Formula & Space group & Method & Remark & Highest zone-center phonon frequency [cm-1] \\
\hline
B2 RhAl & Pm$\bar{3}$m, No. 221 & r2SCAN meta-GGA & without LO-TO splitting & 290 \\